Calculated properties

Crystal & Symmetry & System & Theory & Remark & Result \\
\hline
Y$_2$In$_2$S & R$\bar{3}$m & +1% biaxial strain in the (0001) plane & PET-MAD-S 1.6 (machine-learned potential) & - & lowest optical phonon at the zone centre (negative if imaginary) 38.56 cm⁻¹ \\
ZrSn$_2$C$_3$ & Imm2 & - & r2SCAN & without LO-TO splitting & highest zone-center phonon frequency 640 cm⁻¹ \\
CaAgSeBr & R$\bar{3}$m & on the lattice of CaAgSeI & SevenNet-0+D3(BJ) (machine-learned potential) & - & lowest optical phonon at the zone centre (negative if imaginary) 28.95 cm⁻¹ \\
Y$_2$Ga$_2$AlAs$_5$ & R3m & - & PBEsol & - & mean electron effective mass 0.07 electron masses \\
trigonal BaSi2 & P-3m1 & +2.4% uniaxial strain along [0001], other dimensions held & r2SCAN & - & density of states within about 0.2 eV of the Fermi level 0.253 states/eV per atom; mean Fermi velocity 5.588 10⁵ m/s; uniaxial stress, positive in tension 1.888 GPa \\
Ba$_4$Sn$_3$O$_{10}$ & I4/mmm & - & MACE-MPA-0 (machine-learned potential) & - & bulk modulus 116 GPa \\
MgScCo3Ni & R3m & - & PBEsol & - & bulk modulus 147 GPa \\
ordered ZnS$_{0.5}$Se$_{0.5}$ & C2 & - & PBEsol & - & highest zone-centre vibration of the computed cell 309.4 cm⁻¹ \\
CaYPS & R3m & - & PBEsol & - & bulk modulus 71 GPa \\
BSF & P21/m & - & GW (G0W0@PBE) & - & calculated smallest direct gap 5.395 eV \\
ordered Mg$_{0.5}$Hg$_{0.5}$O & P6$_3$/mmc & - & LDA & without LO-TO splitting & highest zone-center phonon frequency 761 cm⁻¹ \\
Ra$_2$SeF$_2$ & I4/mmm & - & SOGGA & - & highest zone-centre vibration of the computed cell 284.4 cm⁻¹ \\
Pb2MgN6C6O6 & R-3 & - & PBEsol & doubtful: the cell isn't fully relaxed & mean electron effective mass 1.15 electron masses \\
TaRh$_2$Ni & P4/mmm & - & r2SCAN+SOC & - & density of states within about 0.2 eV of the Fermi level 0.832 states/eV per atom \\
ordered Mg$_{0.5}$Zn$_{0.5}$S & R3m & -1.5% biaxial strain in the (0001) plane & r2SCAN & - & volume 20.6 Å³ per atom \\
ordered Mg$_{0.4}$Cd$_{0.2}$Zn$_{0.4}$Se & R3m & +0.5% biaxial strain in the (0001) plane & PBEsol & doubtful & mean electronic relative permittivity 6.384; long-wavelength refractive index (mean over directions) 2.527 \\
Rb$_2$ZnI$_3$Cl & Immm & - & PBEsol & - & volume 36.4 Å³ per atom \\
MgZn4SSe4 & R3m & at 1.5 GPa & HSE06 & - & calculated smallest direct gap 2.679 eV \\
Be$_4$IrIn & F$\bar{4}$3m & - & r2SCAN & - & volume 10.7 Å³ per atom \\
CaZnO$_2$ & P3$_1$21 & - & PBEsol & - & shear modulus (Hill average) 17.12 GPa; Young's modulus (Hill average) 48.84 GPa; elastic constant C11 147.8 GPa; elastic constant C12 129.0 GPa; elastic constant C13 76.61 GPa \\
ordered Mg$_{0.25}$Cd$_{0.5}$Hg$_{0.25}$Te & P3m1 & - & PBEsol & - & bulk modulus 40 GPa \\
VPt$_2$ & I4/mmm & - & r2SCAN & without LO-TO splitting & highest zone-center phonon frequency 191 cm⁻¹ \\
NaCaLaBr6 & P3 & -1.5% biaxial strain in the (11-20) plane & r2SCAN+SOC & - & energy relative to the unstrained cell 2.031 meV/atom; mean in-plane stress, positive in tension -0.766 GPa \\
ordered Cd$_{0.75}$Zn$_{0.25}$S$_{0.75}$Se$_{0.25}$ & Pm & - & r2SCAN & - & formation energy -0.83 eV per atom \\